Simulation summary

HfZr₆RuN₈ (No. 10) by DFT (PBEsol) -> mass per unit volume 8.498 g/cm^3, ⟨d_NN⟩ 2.219 angstrom, cell parameter a 5.513 angstrom, b lattice parameter 3.214 angstrom, c-axis length 10.51 angstrom, lattice angle β of the conventional cell 99.75 degrees
PbFeZr₂O₆ (No. 123) by DFT (LDA) -> net magnetization 0.4 Bohr magnetons per atom
BaCaTi₂O₆ (No. 123), under biaxial strain of +1.5% in the (001) plane by PET-MAD-S 1.6+D3(BJ) (machine-learned potential) -> total energy per atom referenced to zero strain 6.115 meV atom⁻¹, average in-plane normal stress (+ tensile, − compressive) 5.312 GPa
LiBO2 (P21/c), -0.75% uniaxial strain along [001] by DFT (PBEsol) (remark: without LO-TO splitting) -> ω_max(Γ) 1461 1/cm